Computed values

PBEsol ΔSCF on r²SCAN+rVV10 geometries run on pristine Ru(0001), C atom (in C14H17Ru; bonded to H, 2 C and Ru, and to Ru of the surface; one of 2 alike) of the adsorbed product of the step Ru(EtCp)2 → C14H17Ru* + H* (Ru(EtCp)2 dissociates at a C-H bond of an ethyl's CH3), adsorbed at a surface density of 0.99 × 10¹⁴ per cm² (remark: not checked against measurements; the product may have lower forms) finished: core-level C 1s binding-energy shift (relative to C bonded to H, 2 C and Ru in gaseous Ru(EtCp)2, 1.43, 1.43 and 2.18 Å from its heavy neighbours, after adding the adsorbate-free surface's work function) = 0.42 eV